First-principles data

Mg3Rh2H12 in P-3 by r2SCAN => formation energy -0.29 eV atom⁻¹
zirconium tantalum oxide (ZrTa2O7) in #166 by r2SCAN+rVV10 => formation energy -3.17 eV atom⁻¹
Zn4InP5 in Pnma by r2SCAN+rVV10 => formation energy -0.25 eV atom⁻¹
lanthanum niobium oxide (LaNbO) in #11 by r2SCAN => formation energy -1.95 eV atom⁻¹
CaAl2Se4 in R-3m by r2SCAN => formation energy -1.31 eV atom⁻¹
Bi2CoTe5 in P-1 by r2SCAN+rVV10 => formation energy -0.19 eV atom⁻¹
yttrium boride (Y7B) in #166 by r2SCAN => formation energy 0.03 eV atom⁻¹
zirconium nitride in #194, without spin polarization by r2SCAN => formation energy -1.81 eV atom⁻¹; vs experiment: ZrN (Fm-3m): formation enthalpy -87 kcal/mol, or -1.89 eV/atom (298 K)
Cs2TlNiBr3Cl3 in #139 by r2SCAN => formation energy -1.39 eV atom⁻¹
intermetallic Ta3W in #123 by r2SCAN => formation energy -0.05 eV atom⁻¹
strontium platinum arsenide (SrPtAs) in #194 by r2SCAN => formation energy -1.15 eV atom⁻¹
palladium telluride (Pd3Te2) in #155 by r2SCAN+rVV10 => formation energy -0.39 eV atom⁻¹
intermetallic Nb7Al in #200, without spin polarization by r2SCAN => formation energy -0.12 eV atom⁻¹
chromium(II) sulfide in #131 by r2SCAN => formation energy -0.79 eV atom⁻¹; vs experiment: CrS (α): formation enthalpy -155.65 kJ/mol (298 K)
Fe5GeSi4 in #19 by r2SCAN => formation energy -0.18 eV atom⁻¹
Ag2HgGeTe4 in #82 by r2SCAN+D4 => formation energy -0.11 eV atom⁻¹
scandium hafnium silicide (ScHfSi) in #26 by r2SCAN => formation energy -0.63 eV atom⁻¹
Sn2Si in P-1 by r2SCAN => formation energy 0.07 eV atom⁻¹
MnCoGa2 in P4/mmm by r2SCAN => formation energy -0.18 eV atom⁻¹
cobalt aluminum oxide (CoAlO3) in #161, without spin polarization by r2SCAN+U => formation energy -2.29 eV atom⁻¹
chromium disulfide in #12 by r2SCAN+rVV10 => formation energy -0.86 eV atom⁻¹
intermetallic TiNbVSn in #129 by r2SCAN => formation energy -0.26 eV atom⁻¹
intermetallic NdAlBi2 in #6 by r2SCAN+rVV10 => formation energy -0.56 eV atom⁻¹
intermetallic Ti4Fe3Zn5 in #187 by PBEsol => formation energy -0.24 eV atom⁻¹